When Rb2MoOCl5 in I4mm is calculated with DFT-HSE06, the calculated direct band gap is 3.02 eV.

When orthorhombic MoUO4 in Cmmm is calculated with DFT-HSE06, the calculated direct band gap is 1.60 eV.

When SrSnSe$_{2}$ in P4/mmm, #123 is calculated with DFT-HSE06, the calculated direct band gap is 0.28 eV, the bandgap calculated with spin–orbit coupling (SOC) is 0.16 eV and the calculated minimum direct band gap with spin-orbit coupling is 0.16 eV.

We ran DFT-HSE06 on C14H8S4 in Cc and found that its calculated direct band gap is 2.83 eV and its bandgap calculated with spin–orbit coupling (SOC) is 2.83 eV.

When VIrCuGa in F$\bar{4}$3m, #216 is calculated with DFT-HSE06, the calculated direct band gap is 1.12 eV, the bandgap calculated with spin–orbit coupling (SOC) is 0.77 eV and the calculated minimum direct band gap with spin-orbit coupling is 0.97 eV.

When V$_{9}$Sb$_{7}$O$_{32}$ in P$\bar{1}$, #2 is calculated with r2SCAN+U, the calculated direct band gap is 0.45 eV and the bandgap calculated with spin–orbit coupling (SOC) is 0.32 eV.

We ran DFT-HSE06 on YP$_{5}$ in P2$_{1}$/m, #11 and found that its calculated direct band gap is 1.37 eV and its bandgap calculated with spin–orbit coupling (SOC) is 0.70 eV.

We ran DFT-HSE06 on Cs3K(TeO3)2 in P-3m1 and found that its calculated direct band gap is 4.75 eV, its bandgap calculated with spin–orbit coupling (SOC) is 4.64 eV and its calculated minimum direct band gap with spin-orbit coupling is 4.70 eV.

We ran DFT-HSE06 on Ra$_{2}$SbCl in R$\bar{3}$m, #166 and found that its calculated direct band gap is 1.62 eV, its bandgap calculated with spin–orbit coupling (SOC) is 1.38 eV and its calculated minimum direct band gap with spin-orbit coupling is 1.52 eV.

We ran DFT-HSE06 on K$_{3}$Co$_{2}$O$_{4}$ in C2/c, #15 and found that its calculated direct band gap is 2.70 eV.

We ran DFT-HSE06 on Na3Rh3TiS8 in R-3m and found that its calculated direct band gap is 1.78 eV and its bandgap calculated with spin–orbit coupling (SOC) is 1.78 eV.

When CsBiSeS in R3m is calculated with DFT-HSE06, the calculated direct band gap is 2.24 eV, the bandgap calculated with spin–orbit coupling (SOC) is 1.24 eV and the calculated minimum direct band gap with spin-orbit coupling is 1.64 eV.